| compound | space group | system | functional | remark | result |
|---|---|---|---|---|---|
| orthorhombic Pt-Al compound PtAl3(100) surface | Pnma | film thickness 10.2 Å | v2-sregTM | doubtful | density of states within about 0.2 eV of the Fermi level 0.323 states/eV per atom |
| MgAu2F8 | C2/m | O substituting for F (site 1 of 3), 1 in 24 | HSE06+D3 | - | computed widest gap near the Fermi level 3.277 eV; computed gap between filled and empty levels 3.277 eV; net spin moment of the cell 1 μB; largest spin moment on one atom 0.748 μB |
| rhombohedral In4GaTe3Se2(11-20) surface | R-3m | film thickness 8.4 Å | r2SCAN+SOC | - | density of states within about 0.2 eV of the Fermi level 0.262 states/eV per atom |
| tetragonal Nb-Ru-Al compound Nb3Ru4Al | P4/mmm | neutral Nb vacancy (14-fold site), cell size N_atoms = 32 | HSE06 | - | density of states within about 0.4 eV of the Fermi level 0.422 states/eV per atom |
| hexagonal alumina (Al2O3) | P6_3/mmc | neutral Al vacancy (5-fold site), 40-atom supercell, Al-rich conditions | GAM | - | defect formation energy 9.87 eV |
| monoclinic TiMoS2Se2 | Pm | - | BEEF-vdW | - | density of states within about 0.4 eV of the Fermi level 0.261 states/eV per atom |
| CaTi2O4 | Cmcm | Ag substituting for Ca, 1 in 6 | r2SCAN | - | lattice constant a 3.056 Å; lattice constant b 9.718 Å; lattice constant c 10.06 Å; mean distance from the doped site to its 6 nearest neighbours 2.433 Å; change in volume per atom -0.058 % |
| orthorhombic RaMg2S3 (radium magnesium sulfide) | Immm | As at the S position (6-fold site), 1/27 substitution | DD-r2SCANH | - | computed gap between filled and empty levels 2.000 eV; net spin moment of the cell 1 μB; largest spin moment on one atom 0.354 μB |
| monoclinic Cs2NH5 | Cm | - | PET-MAD-S 1.6+D3(BJ) (machine-learned potential) | without LO-TO splitting | top optical phonon 3369 cm-1 |
| hexagonal Au-Ag compound AuAg5 | P-62m | - | r2SCAN | - | lattice constant a 5.013 Å; lattice constant c 4.783 Å; density 11.74 g/cm³; mean distance to the nearest neighbour 2.891 Å; shortest distance between two atoms 2.887 Å |
| HfRu6Zn | P-6m2 | - | PBEsol | - | elastic Debye temperature 360.9 K |
| YSc2N3 | Pmmn | C substituting for N (next to 4 Sc and 2 Y), 8.33% C | LDA | doubtful | net spin moment of the cell 0.000 μB; largest spin moment on one atom 0.000 μB |
| In3GaSe3S | - | neutral Se-on-S antisite in a sheet, relative to the pure elements, supercell of 32 atoms | r2SCAN+D3(BJ)-ATM | doubtful: it includes the strain energy of another functional's geometry | defect formation energy 0.17 eV |
| Sr4Mg3 | - | (110) film, about 9 Å thick, with Ca for the outermost Mg | LDA | - | work function 1.41 eV |
| tetragonal HfRuNiSi2 (hafnium ruthenium nickel silicide) | I-4m2 | (100)-oriented surface, film thickness 5.7 Å | HSE06 | doubtful: it includes the strain energy of another functional's geometry | surface energy 2.53 J/m2 |
| tetragonal Zr-In-Al compound Zr2InAl | I-4m2 | Cd at the In position, x_Cd = 20% | LDA | - | density of states within about 0.4 eV of the Fermi level 0.700 states/eV per atom |
| hexagonal SrAuSi (strontium gold silicide) | P-6m2 | Pb at the Si position, 1/8 substitution | PBEsol | - | substitution energy 0.44 eV |
| Sc5HfZn6 | - | (010) film, about 14 Å thick ({110} on the underlying cubic axes), with Zr for the outermost Sc | HSEsol | - | computed band gap 0.00 eV |
| monoclinic Zr2Ru3NiSiGe2 | Pm | - | PET-OMat-S (machine-learned potential) | - | shear modulus (Hill average) 67.61 GPa; Young's modulus (Hill average) 179.4 GPa; highest zone-centre vibration of the computed cell 390.1 cm⁻¹; Poisson's ratio (Hill average) 0.327; longitudinal speed of sound in a polycrystal 5.564 km/s; transverse speed of sound in a polycrystal 2.822 km/s |
| CuAsO4 | I41md | (110) surface, 6.7 Å film | optB88-vdW | - | ionization energy 7.91 eV |
| tetragonal Mg-Sc-Hf compound Mg3Sc4Hf | P4/mmm | - | r2SCAN | - | density of states within about 0.4 eV of the Fermi level 1.001 states/eV per atom |
| cubic Ni3AuO (nickel gold oxide) | Pm-3m | neutral Ni-on-Au antisite, cell size N_atoms = 35 | r2SCAN+rVV10 | - | density of states within about 0.4 eV of the Fermi level 0.924 states/eV per atom; spin polarisation near the Fermi level -19.47 %; net spin moment of the cell 3.34 μB; largest spin moment on one atom 0.973 μB |
| orthorhombic Pb2Sn4CdHgTe8 | Fmmm | - | r2SCAN | - | mean distance from Cd to its 6 nearest neighbours 3.073 Å |
| Ca3Ti5SbO12 | Cm | middle pair | PBEsol | - | density of states within about 0.4 eV of the Fermi level 0.385 states/eV per atom; interaction energy of the pair (negative for attraction) 0.334 eV |
| NaUO4 | R-3m | neutral O vacancy (4-fold site), 24-atom cell | LDA+U | - | net spin moment of the cell 2.159 μB; largest spin moment on one atom 0.255 μB |
| MoAl4 | I4/m | (110) surface, 9.3 Å film | r2SCAN+SOC | doubtful: it includes the strain energy of another functional's geometry | surface energy 1.74 J/m2 |
| tetragonal Mg-Ir-Zn-Ga compound MgIr4Zn2Ga | P4/mmm | Si at the Ga position, 1/4 substitution | GAM | - | density of states within about 0.4 eV of the Fermi level 0.529 states/eV per atom |
| Fr2NiCl6 | Fm-3m | (110) surface, 14.5 Å film | HISS+SOC | - | ionization energy 8.08 eV |
| orthorhombic Sc-Au-Ga compound Sc6Au5Ga(010) surface | Cmmm | film thickness 14.3 Å | vdW-DF3-opt1 | doubtful: it includes the strain energy of another functional's geometry | surface energy 1.31 J/m2 |
| orthorhombic Ag2GaAlTe4 (silver gallium aluminum telluride) | Fmm2 | - | r2SCAN | - | volume 30.7 Å³/atom |
| trigonal Au-Sn-Bi compound AuSnBi | P3m1 | Li at the Sn position, 1/9 substitution | r2SCAN | - | lattice constant a 4.161 Å; lattice constant c 5.279 Å; mean distance from the doped site to its 3 nearest neighbours 2.757 Å; change in volume per atom -2.690 % |
| Ca5Cu2In | Fmmm | neutral In vacancy, 32-atom cell | r2SCAN | - | density of states within about 0.4 eV of the Fermi level 0.658 states/eV per atom |